Calculated properties

Within AM05, NbRu3O8 in C2/m (at 5 GPa) is found to have a density of states within about 0.4 eV of the Fermi level of 0.697 states/eV per atom.

Fe4Ir in I4/m (biaxial ε∥ = +1.2%, (100) plane) was studied in r2SCAN meta-GGA, where its computed band gap equals 0.0 eV.